Simulation summary

- 4H-silicon carbide, H–Al defect pair (H_i–Al_Si), in its lowest form at each charge: DD-r2SCAN (remark: not checked against measurements) relaxation volume in charge state 0 6.5 Å³, formation energy sensitivity to equibiaxial tensile strain in the (001) plane for the defect with charge 0, ∂E_form/∂ε -164 meV/%, rate of change of the formation energy with uniaxial-stress tensile strain along [100], q = 0, lowest value over orientations -73 meV/%, rate of change of the formation energy with uniaxial-stress tensile strain along [100], q = 0, highest value over orientations -62 meV/%
- W (Im-3m), B trapped at a vacancy, B next to 5 W: r2SCAN (remark: rough, from a coarse k-mesh) V_rel -4.6 Å³
- IGZO (P2/m), Zn–Sn defect pair (Zn_Ga–Sn_In), with its cations ordered, in its lowest form at each charge: DD-r2SCAN (remark: not checked against measurements) relaxation volume (charge state +1, electron reservoir at the VBM) 4.0 Å³, trace of the relaxation volume tensor for q = +1, EF at the CBM 7.6 Å³
- Zr4Al3 (P6/mmm), interstitial Al, Al-Zr dumbbell on Zr's site, oriented about ⟨120⟩: r2SCAN defect relaxation volume (112-site supercell) 22.6 Å³